| crystal | symmetry | method | remark | ΔE<sub>f</sub> [eV/atom] |
|---|---|---|---|---|
| Ba<sub>2</sub>HgP<sub>2</sub> | I4/mmm, #139 | PBEsol+D3 | - | -0.79 |
| VPtGa | F-43m, #216 | PET-OMAD-S (machine-learned potential) | - | -0.41 |
| LaSc2Mg3 | P4/mmm | HSE06 | - | -0.07 |
| Ta<sub>2</sub>Ti<sub>3</sub>Mn | R-3m, #166 | r2SCAN+rVV10 | - | -0.01 |
| Cd4 S1 Se1 Te2 | Pmm2, no. 25 | r2SCAN | - | -0.52 |
| Cu<sub>2</sub>SiTe<sub>3</sub> | Imm2, #44 | PET-OMAD-S (machine-learned potential) | - | -0.02 |
| CoNiAs | P-62m | r2SCAN | - | -0.09 |
| KSiH<sub>3</sub> (silylpotassium) | P2<sub>1</sub>/m, #11 | SCAN+rVV10 | - | -0.20 |
| Hf<sub>3</sub>VCN<sub>3</sub> | Pmmm, #47 | LDA | doubtful: it includes the strain energy of another functional's geometry | -1.71 |
| MoRu<sub>2</sub>Co | P4/mmm, #123 | PBEsol | - | -0.01 |
| AgCuHgSiS<sub>4</sub> | I-4, #82 | r2SCAN | - | -0.47 |
| CdIn<sub>2</sub>S<sub>4</sub> (cadmium thioindate) | I4/m, #87 | mBEEF | - | -0.62 |
| TiP2O6F2 | P-3 | r2SCAN | doubtful: it includes the strain energy of another functional's geometry | -2.80 |
| Ga<sub>4</sub>As<sub>3</sub>Sb | P3m1, #156 | r2SCAN | - | -0.36 |
| YIrSi<sub>3</sub> | I4mm, #107 | HSE06 | - | -0.89 |
| Ni<sub>3</sub>In<sub>2</sub>Bi | P-6m2, #187 | optB88-vdW | - | -0.01 |